Computed values

Crystal  System  Theory  Remark  Adsorption energy, negative when adsorption is favourable [eV]
benzaldehyde adsorbed on Si(100)-(2×1), with one Cl on each dimer atom  molecularly adsorbed at 0.85 per nm²  r²SCAN+rVV10  not checked against measurements; at best metastable, as a reacted form is lower in r2SCAN+rVV10  -0.41
TiF4/Ge(100)-p(2×2), clean surface with buckled dimers  molecularly adsorbed at 0.78 per nm²  r²SCAN+rVV10  this method missed its lab check  -0.67